Simulation summary

When fluorite-type NbH$_2$ in Fm$\bar{3}$m is calculated with DFT (r2SCAN), the logarithmic average phonon frequency ω$_{log}$ in r2SCAN is 22.3 meV, the intrinsic London penetration depth calculated with r²SCAN is 39 nm, the intrinsic coherence length ξ$_0$ from r²SCAN is 549 nm, the superconducting gap variation over the Fermi surface (r2SCAN) is 25 % and the electron–phonon coupling constant times mean square phonon energy in r2SCAN is 1096 meV².